Simulation summary

Task: estimate the PBEsol on HSE06 geometries result for the complex formed by a Ga-on-As antisite defect and a N atom occupying an As lattice site in cubic GaAs (charge -1, spin 1/2, about C1 symmetry, nucleus: As with 4 Ga at 2.46 to 2.51 Å, 3.88 Å from the atom with the most spin) (remark: the isotropic part lacks core polarization; in a test radical the isotropic part was over 25% off the all-electron value).
Answer: ⁷⁵As isotropic hfcc 37.6 MHz and ⁷⁵As dipolar hyperfine coupling A_dip (A∥ = A_iso + 2A_dip) 19.3 MHz